DFT results

Formula, Space group, Case, Method, Remark, Result
(001)-oriented tetragonal Th4Pd15Tl surface, "P4/mmm, No. 123", -, r2SCAN, -, meta-GGA (r2SCAN) adsorption energy for *H -0.273 eV; r2SCAN Ead(CO) -1.26 eV; difference in adsorption energy (H minus CO) at the r2SCAN level 0.99 eV
ZnZr6N3, P21/m, -, r2SCAN, -, bulk modulus B0 149 GPa
(130)-oriented cubic TiV2O4 surface, "Fd-3m, No. 227", on: cation, r²SCAN+U, -, adsorption energy for NH3 bound to a cationic metal or metalloid centre -1.44 eV
tetragonal Cu3AsTe4, "I-42m, No. 121", -, PBEsol, -, formation enthalpy 0.01 eV per atom
tetragonal La5AlTe4, "I4/m, No. 87", -, r²SCAN+rVV10, -, average volume per atom 33.8 A^3/atom
(112)-oriented orthorhombic TiPdGe surface, "Pnma, No. 62", -, r2SCAN, -, surface energy 1.76 J/m²
(301)-oriented tetragonal CuAu6Zn2 surface, "P42/mnm, No. 136", -, the study of adsorption in BEEF-vdW (on RPBE's structures), -, BEEF-vdW ensemble standard deviation of the OH adsorption energy 0.46 eV; BEEF-vdW ensemble standard deviation of the OOH adsorption energy 0.56 eV; BEEF-vdW ensemble uncertainty in the adsorption energy difference between OH and OOH 0.16 eV
La2Pt3GaSi4, Ibam, (101) surface, RPBE, -, Ead of H using RPBE -0.24 eV
orthorhombic SiSe, "Cmc21, No. 36", -, DD-r²SCANH with spin-orbit coupling, -, minimum direct energy gap less the fundamental gap with the dielectric-dependent hybrid DD-r²SCANH 0.12 eV
monoclinic MnGa15Bi8P8, "C2, No. 5", -, r²SCAN+rVV10, -, crystal density 6.26 g cm⁻³; energy relative to the most stable decomposition products 99 meV atom⁻¹; cohesive energy 3.23 eV per atom; D(EF) 0.11 per eV per atom
cubic Sm3Au3Bi4, "I-43d, No. 220", -, HSE06+D3, 4f moments left out, net spin moment 0.00 μ_B/atom
Mg4Te3S, I-42m, -, r²SCAN+rVV10, -, crystal density 3.51 g cm⁻³; energy relative to the most stable decomposition products 37 meV atom⁻¹; cohesive energy 3.39 eV per atom